Calculated properties

Sn2SeS3 (space group Cm) by r2SCAN+rVV10 => layer thickness d (between outermost atomic centres) 3.07 Å, layer strain upon isolation from the bulk -0.2 %, center-to-center distance between adjacent layers in the bulk 6.05 Å, shortest interlayer contact 3.67 Å
C2H5ClZn (space group Pbca) by r2SCAN+rVV10 => layer thickness d (between outermost atomic centres) 10.36 Å, center-to-center distance between adjacent layers in the bulk 10.63 Å, shortest interlayer contact 2.35 Å
CaSr3Br8 (space group R-3m) by r2SCAN+rVV10 => layer thickness d (between outermost atomic centres) 3.21 Å, layer strain upon isolation from the bulk -1.4 %, center-to-center distance between adjacent layers in the bulk 5.96 Å, shortest interlayer contact 3.84 Å
HgAgBr3 (space group Cmc2_1) by r2SCAN+rVV10 => layer thickness d (between outermost atomic centres) 7.32 Å, center-to-center distance between adjacent layers in the bulk 9.91 Å, shortest interlayer contact 3.81 Å
CrSiSe3 (space group R-3) by r2SCAN+rVV10 => layer thickness d (between outermost atomic centres) 3.29 Å, layer strain upon isolation from the bulk -0.2 %, center-to-center distance between adjacent layers in the bulk 6.58 Å, shortest interlayer contact 3.87 Å
TcOI2 (space group Immm) by r2SCAN+rVV10 => layer thickness d (between outermost atomic centres) 3.72 Å, center-to-center distance between adjacent layers in the bulk 6.62 Å, shortest interlayer contact 4.01 Å
NiP2S6 (space group C2) by r2SCAN+rVV10 => layer thickness d (between outermost atomic centres) 3.06 Å, layer strain upon isolation from the bulk 0.0 %, center-to-center distance between adjacent layers in the bulk 6.33 Å, shortest interlayer contact 3.70 Å
C4H6FO6Tb (space group C2/m) by r2SCAN+rVV10 => layer thickness d (between outermost atomic centres) 8.54 Å, center-to-center distance between adjacent layers in the bulk 7.69 Å, shortest interlayer contact 1.88 Å